DFT results

According to r²SCAN, chlorine at an interstitial site (Cl_i) in Mo (Im-3m) (ground-state configuration, Cl adjacent to 4 Mo) has a lowest of the three local vibrational mode energies of Cl (host atoms fixed) of 38 meV, an energy quantum of the second-highest of the three localised chlorine vibrations with the host held fixed of 59 meV and an energy of the highest of the three local vibrational modes of Cl in a frozen host lattice of 59 meV. At the ωB97M-V//ωB97X-D3(BJ) level, gaseous V(SH)4⁻ (triplet, anion of: tetrakis(sulfanyl)vanadium) (remark: the singlet is spin-contaminated, so the true gap is probably about twice this) shows an electronic energy of the singlet state with respect to the triplet state of 0.52 eV. According to optB88-vdW//rev-vdW-DF2, SiH3CH2CHCH2 on Si-terminated CoSi2(111) (remark: the same calculation in rev-vdW-DF2 missed its lab check) has an E_ad (negative = bound) of -0.60 eV and an E_form (ref. CH4(g), SiH4(g), H2(g)) of 2.41 eV. At the HSE06-D3//r2SCAN+rVV10 level, Ta(OEt)5 adsorbed on α-cristobalite SiO2(101) with 4.9 single silanols per nm² (undissociated, 0.61 molecules/nm²) (remark: the same calculation in r2SCAN+rVV10 missed its lab check; counts from the monomer, though the vapour can be largely dimers) shows an energy of adsorption, negative when adsorption is favorable of -1.61 eV. At the HSE06 on r2SCAN+rVV10 geometries level, boron-doped AlN, hexagonal BN-like polymorph with planarity enforced, 20.8% cation-site doping (relaxed lattice parameters and positions (zero stress), one Al38B10N48 SQS, no configurational averaging) (remark: not checked against measurements) shows an energy referenced to the wurtzite polymorph of 320.6 meV per formula unit. According to r²SCAN, (100) cleavage of lead telluride PbTe (Fm-3m) (cleaved between atomic layers 3.27 Å apart, each surface terminated by both Pb and Te) has an unrelaxed separation energy at an opening displacement of 1.4 Å of 0.411 J m⁻², an unrelaxed separation energy at an opening displacement of 1.9 Å of 0.478 J m⁻², an unrelaxed separation energy at an opening displacement of 2.6 Å of 0.521 J m⁻², an unrelaxed separation energy at an opening displacement of 3.6 Å of 0.540 J m⁻² and a rigid separation energy in the large-separation limit of 0.546 J m⁻². According to r²SCAN, the bound O–vacancy pair, with the vacancy on the Si site, in rhodium silicide RhSi (Pnma) (O coordinated by 2 Si and 1 Rh) (remark: rough, from a coarse k-mesh) has a relaxation volume of 0.5 Å^3. At the r2SCAN+rVV10 level, ZrO2 in the tetragonal P42/nmc structure with Gd replacing 12.5% of the cations, charge-balanced by vacancies on 3.12% of the O sites (polar-phase (111) in-plane lattice, ε_∥ = 0%, this phase in its lowest-energy epitaxial orientation, single quasirandom Zr28Gd4O62 supercell) (remark: the tetragonal cell is distorted, and is tetragonal only on average) shows an average Bader charge per Gd atom of 2.22 e, an average Bader charge per Zr atom of 2.69 e and an average Bader charge per O atom of -1.36 e.